r2SCAN+D3(BJ)-ATM+SOC predicts that Cs3K3H4F2 (space group C2, #5) has an enthalpy of formation of -1.15 eV per atom. HSE predicts that Ni4CoAl5 (space group P4/mmm, #123) has an enthalpy of formation of -0.66 eV per atom. HSE predicts that ZnHgSSe (space group P3m1, #156) has an enthalpy of formation of -0.55 eV per atom. GGA-PBEsol gives LiNaSO4 (space group I-4) an enthalpy of formation of -1.95 eV per atom. GGA-PBEsol gives Sc2C (space group P-3m1) an enthalpy of formation of -0.46 eV per atom. AM05 gives Li2CsICl2 (space group I-42m, #121) (remark: doubtful: it includes the strain energy of another functional's geometry) an enthalpy of formation of -1.64 eV per atom. LDA gives PtNi6Au (space group P4/mmm, #123) (remark: doubtful: it includes the strain energy of another functional's geometry) an enthalpy of formation of 0.03 eV per atom. rev-vdW-DF2 predicts that TiPt3Li2 (space group Cmmm) (remark: doubtful: it includes the strain energy of another functional's geometry) has an enthalpy of formation of -0.77 eV per atom. r2SCAN+rVV10 predicts that VPt3Se5Te3 (space group P3m1) has an enthalpy of formation of -0.47 eV per atom. r²SCAN gives AuPd4In (space group Cmmm, #65) an enthalpy of formation of -0.34 eV per atom. r²SCAN gives In2TiFCl4 (space group P4/mmm, #123) an enthalpy of formation of -1.74 eV per atom. MS-B86bl gives HfZr2NbTe8 (space group C2/m, #12) (remark: doubtful: it includes the strain energy of another functional's geometry) an enthalpy of formation of -0.75 eV per atom. LDA gives Mn3AlB4 (space group Pmmm, #47) an enthalpy of formation of -0.42 eV per atom. r²SCAN gives lanthanum dititanate (space group C2/m, #12) an enthalpy of formation of -3.60 eV per atom. r²SCAN gives ZrPdSi (space group P-62m) an enthalpy of formation of -1.00 eV per atom. LDA predicts that Bi3S3Se2 (space group I4/mmm) (remark: doubtful: this method may have relaxed the cell to another structure than the given one) has an enthalpy of formation of -0.30 eV per atom. rev-vdW-DF2 gives CuAsTe (space group Pbcn, #60) (remark: doubtful: it includes the strain energy of another functional's geometry) an enthalpy of formation of 0.01 eV per atom. LAK predicts that InAl3AsSb3 (space group R3m, #160) (remark: doubtful: it includes the strain energy of another functional's geometry) has an enthalpy of formation of -0.30 eV per atom. r2SCAN+rVV10 predicts that MnCu2B4 (space group Immm, #71) (remark: doubtful) has an enthalpy of formation of 0.05 eV per atom. r²SCAN gives CoPt5Cu4 (space group P4/mmm, #123) an enthalpy of formation of -0.16 eV per atom. HSE predicts that BaSrH2Br4 (space group P1, #1) (P1 chemical order, 50% hetero-pairs) has an enthalpy of formation of -1.81 eV per atom. r²SCAN predicts that MgHgZn2TeSe3 (space group Cc, #9) has an enthalpy of formation of -0.76 eV per atom. r²SCAN gives YbAu3B2 (space group P6/mmm, #191) (remark: doubtful: two programs disagree under PBEsol) an enthalpy of formation of 0.09 eV per atom. r2SCAN+rVV10 predicts that Ca5Se2I6 (space group C2/m, #12) has an enthalpy of formation of -1.98 eV per atom.